Computed values

Compound	Space group	Case	Functional	Remark	Result
Lu2ScInGaN5	Imm2	-	LDA	doubtful: it includes the strain energy of another functional's geometry	formation energy -1.3 eV per atom
triclinic Ge₃Se₂S	P1̄	-	r²SCAN+rVV10	-	formation energy -0.3 eV per atom
rhombohedral MgCd₃Pd₆Si₂ (magnesium cadmium palladium silicide)	R3m	-	PBEsol	-	formation energy -0.6 eV per atom
rhombohedral VFeF₆ (vanadium iron fluoride)	R3̄	-	HSE12	-	volume 13 Å³ per atom
trigonal nickel diselenide (NiSe₂)	P3̄m1	(0001) plane strained biaxially by +1.2%	HISS+SOC	-	computed band gap 0.0 eV
AuInSe2	R3m	on the lattice of TlInSe2	HSE06	-	computed band gap 0.0 eV
triclinic Cu₂TlCsBr₃Cl	P1	-	r2SCAN	-	formation energy -1.0 eV per atom
tetragonal In₂LiAsTe₂	I4̄m2	-	PBEsol	-	formation energy -0.4 eV per atom
trigonal Sn₃Ge₄C	P3m1	[0001] axis strained uniaxially by +2%	HSE06	-	volume 24 Å³ per atom
monoclinic Cu₂MgSiS₂Te₂	C2	-	r2SCAN	-	mean electronic relative permittivity 7.689; long-wavelength refractive index (mean over directions) 2.773
orthorhombic lead dioxide (PbO₂)	Pnnm	at a pressure of 1.5 GPa	MACE-MPA-0 (machine-learned potential)	-	lowest optical phonon at the zone centre (negative if imaginary) 52.38 cm⁻¹
hexagonal Ba₂AgCuAs₂ (barium silver copper arsenide)	P6̄m2	-	AM05	-	formation energy -0.7 eV per atom